First-principles data

| Crystal | Space group | System | Functional | Remark | Result |
|---|---|---|---|---|---|
| orthorhombic Na4C4P3N | Fmm2 | - | PBEsol | - | CBM effective mass 1.08 m_e |
| triclinic InGaAl3Sb5 | P1 | silicon-for-antimony substitution (next to 2 Al and 2 In), 1 in 15 | LDA | - | calculated largest energy gap near the Fermi level 0.631 eV; calculated HOMO-LUMO energy gap ΔEHL 0.000 eV |
| trigonal Mg6IrPd2 | P-3m1 | - | PBEsol | without LO-TO splitting | highest-frequency Γ mode without LO–TO splitting 322 1/cm |
| tetragonal Sr2Pd4SnSb3 | P-4m2 | neutral antimony vacancy (4-fold site), 30-atom cell, from the pure elements | r2SCAN | - | formation energy E_f 1.66 eV |
| Nb2Mo3 | R-3m | neutral Mo vacancy (next to 4 Mo and 4 Nb), 35-atom cell | PBEsol | - | density of states N(E) averaged over approximately EF ± 0.4 eV 0.687 states/eV per atom |
| SrN6 | Fddd | (010) surface, 8.6 Å film | PBEsol | - | IP 5.57 eV |
| tetragonal Mn3PtN | P-4m2 | neutral platinum antisite on the manganese site (site 2 of 2), 40-atom cell, from the pure elements | HSE06 | doubtful: it includes the strain energy of another functional's geometry | formation energy E_f 0.56 eV |
| SrAu2Cu | R-3m | (10-10) surface, 10.2 Å film | HISS | - | vacuum work function 3.50 eV |
| monoclinic Sr4GaBi | C2/c | (110) facet, 15.1 Å film | PET-MAD-S 1.6 (machine-learned potential) | doubtful: a label or description may not fit the structure that was computed | specific surface energy 0.38 J/m² |
| trigonal HfZr3Sb2As2 | P3m1 | neutral zirconium vacancy (site 3 of 3), 32-atom cell, from the pure elements | r2SCAN+SOC | doubtful: it includes the strain energy of another functional's geometry | formation energy E_f 2.81 eV |
| monoclinic La2Ag2Al3 | C2/m | gallium-for-aluminum substitution (5-fold site), 1 in 12 | r2SCAN | - | a 10.98 Å; unit cell dimension b 4.611 Å; unit-cell edge length c 6.855 Å; doped-site bond distance d_avg, averaged over the 5 nearest neighbours 2.732 Å; relative change in volume per atom -0.113 % |
| Pd | - | substitutional rhenium impurity, 1 in 27 | r2SCAN | - | density of states N(E) averaged over approximately EF ± 0.4 eV 1.464 states/eV per atom |
| hexagonal InSnSb | P6_3mc | - | PET-MAD-S 1.6 (machine-learned potential) | - | compression modulus 30 GPa |
| tetragonal SrCaAg | I4mm | (100) facet, 3.8 Å film | EV93 | doubtful: the cells may differ in a second way, such as a distortion that only some of them made, so their differences needn't come from the stated change | density of states N(E) averaged over approximately EF ± 0.2 eV 0.473 states/eV per atom |
| cubic NiSi2 | Fm-3m | - | SOGGA11 | - | density of states N(E) averaged over approximately EF ± 0.4 eV 0.379 states/eV per atom |
| orthorhombic Co4BC | Fdd2 | - | MACE-MPA-0 (machine-learned potential) | doubtful: it relaxed to a cell whose proportions differ from the given one's by over 8% | G_VRH 53.11 GPa; Hill-averaged Young's modulus 146.3 GPa; maximum phonon frequency at Γ (simulation cell) 623.0 1/cm; mixing energy relative to Co2C and Co2B in the Pnnm structure 12.03 meV atom⁻¹; νH 0.378; polycrystalline P-wave velocity 5.928 km s⁻¹ |